Within r²SCAN, Na_Zr in HZO (P1̄) (an ordered alloy) (remark: this charge state isn't settled) is found to have a net atomic charge of Na from Bader analysis, defect charge state +1 of 0.86 e, a net atomic charge of Na from Bader analysis, defect charge state -1 of 0.87 e and a net atomic charge of Na from Bader analysis, defect charge state -3 of 0.87 e.
Interstitial Na in B4C (Cm) was studied in r²SCAN, where its net atomic charge of Na from Bader analysis, defect charge state +1 equals 0.77 e.
Within r²SCAN, Na_Ca in fluorite calcium fluoride is found to have a net atomic charge of Na from Bader analysis, defect charge state -1 of 0.91 e.
Within r2SCAN+rVV10, Naᵢ in zinc telluride (F4̄3m) is found to have a net atomic charge of Na from Bader analysis, defect charge state +1 of 0.81 e.
Within r²SCAN, interstitial Na in BN (F-43m) (remark: this charge state isn't settled) is found to have a net atomic charge of Na from Bader analysis, defect charge state -1 of 0.76 e.
Naᵢ in zinc-blende indium arsenide (F4̄3m) was studied in r2SCAN+rVV10, where its net atomic charge of Na from Bader analysis, defect charge state +1 equals 0.80 e.
Within r²SCAN, Na on Cu's site in Cu2O (Pn-3m) is found to have a net atomic charge of Na from Bader analysis, defect charge state 0 of 0.85 e.
Na_Te in alpha-tellurium dioxide (P4₁2₁2) was studied in r²SCAN (remark: this charge state isn't settled), where its net atomic charge of Na from Bader analysis, defect charge state +1 equals 0.91 e, its net atomic charge of Na from Bader analysis, defect charge state -1 equals 0.90 e and its net atomic charge of Na from Bader analysis, defect charge state -3 equals 0.89 e.
Within r2SCAN+rVV10, Naᵢ in GeAsSe (Pnna) (remark: this charge state isn't settled) is found to have a net atomic charge of Na from Bader analysis, defect charge state -1 of 0.84 e.
Within r²SCAN, Na on Ga's site in alpha-Ga2O3 (R-3c) is found to have a net atomic charge of Na from Bader analysis, defect charge state +2 of 0.86 e and a net atomic charge of Na from Bader analysis, defect charge state -2 of 0.85 e.